surface-hydroxylated alpha-Al₂O₃(0001) with bridged OH groups at an areal density of 15.3 nm⁻², ordered monolayer of the aminosilane C15H35NSi (O-H* + R-SiMe2(NMe2) → O-SiMe2R* + HNMe2, R = undecyl), grafting density 2.56 molecules/nm², 2 per simulation cell
functional: rev-vdW-DF2
remark: this kind of calculation missed its lab check; such changes were mostly too negative
ΔΦ (vacuum level shift, no band bending): 0.26 eV

amorphous InGaZnO₄ cooled from the melt at 270 K/ps, O atom (bonded to 1 In and 2 Ga; 3.12 Å from the defect) at interstitial H (charge +1; as a hydroxyl; nearest metals Zn at 2.3 Å, Zn at 2.4 Å, Ga at 2.5 Å, Ga at 2.8 Å and In at 3.2 Å)
functional: HSE06 on r²SCAN geometries
remark: such values missed their lab check; a learned potential made the glass
nuclear quadrupole coupling constant C_Q of ¹⁷O: 4.03 MHz

Cl-terminated Si(001)-2×1 (except at the reaction site), reaction SiF4(g) → SiF3* + F* (dissociative adsorption) at the two atoms of one dimer (bare Si and bare Si), calculated in a cell of 2.36 square nanometers
functional: r²SCAN+rVV10
vibrational zero-point contribution to the energy barrier from the adsorbed state: 0.00 eV
zero-point energy correction to the transition-state energy relative to the separated reactants: 0.01 eV
ZPE correction to E_ads (before reaction): 0.01 eV
zero-point correction to the reaction energy (from the separated reactants to the product): 0.02 eV

oxygen vacancy near the Si₄O₅N₂/Si(001) interface, 4.7 Å into the amorphous Si4O5N2 from interface 1, total charge 0, reaction: among the atoms of Si-Si + a free H atom, a step that forms Si-H
functional: RPBE
remark: one path at one site in one model; the start was held apart, and is no minimum; not checked against measurements
energy of the initial state relative to the neutral site alone and a free H atom: 0.22 eV

the intermediate in the aqueous oxidation of the Si-As bond of SiH2(OH)-AsH2 (a cluster model of arsenic-doped silicon) by H2O2, 3 further explicit waters, etchant at 1 mol/L, multistep oxidation; at this point: adduct
functional: B3LYP-D4/C-PCM
Si(central)–As(leaving) bond length: 2.501 Å

the reaction Ru(C6H6)(chd)* → Ru(C6H6)* + chd* on Ru(0001) precovered with 10.1 H per nm², 1.59 nm² cell, chd: 1,3-cyclohexadiene
functional: r²SCAN+rVV10//rev-vdW-DF2
remark: the same calculation in rev-vdW-DF2 missed its lab check on clean surfaces' barriers; the search may have missed a lower arrangement of the layer; only an estimate, as no saddle converged
activation barrier relative to the adsorbed reactant: 5.70 eV
E_a,app (from the gas-phase reactant): 3.87 eV

HCOOH adsorbed on bare TiN(100), coverage 0.86 per nm², intact
functional: r²SCAN+rVV10
remark: this method missed its lab check; the program warned about an electronic state; at best metastable, as a reacted form is lower in r2SCAN+rVV10
E_ads (negative for stable adsorption): -1.17 eV

reaction Mo((CH3)3CN)2Cl* → Mo((CH3)3CN)2* + Cl* on Mo(110)
functional: harmonic transition-state theory on r²SCAN+rVV10//rev-vdW-DF2
remark: the same calculation in rev-vdW-DF2 missed its lab check on barriers; the barrier may be too low, as DFT didn't follow the whole path
log10 of the rate constant of the forward reaction in s⁻¹ at 200 °C: 11.3
log10 of the rate constant of the forward reaction in s⁻¹ at 300 °C: 11.5
log10 of the rate constant of the forward reaction in s⁻¹ at 400 °C: 11.6

amorphous SiO2 with 4.1 OH per nm², (1,3-cyclohexadiene)(p-cymene)ruthenium adsorbed on a full inhibitor layer of (dimethylamino)trimethylsilane (bound by SiMe3(NMe2) + H* → SiC3H9* + C2H7N; 2.8 per nm²), less one molecule per cell,, 1.45 nm² cell
functional: r²SCAN+rVV10
remark: not checked against measurements; one patch of a glass that a learned potential made; the slab has a lower form
adsorption energy of the intact molecule, negative when bound: -0.90 eV

the aqueous cleavage of the Al-O bond of [Al(OH)3-OSi(OH)3]⁻ (a cluster model of a silicate of Al) by HCl, 3 further explicit waters, etchant at 1 mol/L, its parts already together, a path on which the metal first binds the new group
functional: ωB97M-V/SMD//B3LYP-D4
remark: this method missed its lab check; the metal has fewer neighbors than in many solids, so may react far more easily than its film; the metal may hold too few waters; ωB97M-V's barriers on metals are below measured ones; forms with a further bridge, which can be much lower, were left out
Gibbs energy of activation at 25 °C taken as the largest increase from the reactants or any preceding minimum: 52.1 kJ mol⁻¹
log10 k (Eyring, per bond, k in s⁻¹, 25 °C, 1 M preassociated etchant): 3.7

Mo((CH3)3CN)2(N(CH3)2)N adsorbed on Mo/N-terminated β-Mo2N(001)
functional: optB88-vdW//rev-vdW-DF2
remark: the same calculation in rev-vdW-DF2 missed its lab check; the program warned about an electronic state
formation energy w.r.t. Mo(s) + CH₄(g) + NH₃(g) + H₂(g): 3.33 eV

gaseous ZrCl4(CO), name: carbonyltetrachlorozirconium
functional: binary-encounter-Bethe (BEB) theory on Hartree-Fock orbitals with an ωB97M-V threshold
remark: not checked against measurements; Hartree-Fock's electronic state may differ from DFT's
ionization rate constant K_iz for Maxwellian electrons at T_e = 2 eV: 2.1e-16 m³/s
ionization rate constant K_iz for Maxwellian electrons at T_e = 3 eV: 2.4e-15 m³/s
ionization rate constant K_iz for Maxwellian electrons at T_e = 5 eV: 1.9e-14 m³/s
ionization rate constant K_iz for Maxwellian electrons at T_e = 10 eV: 1.1e-13 m³/s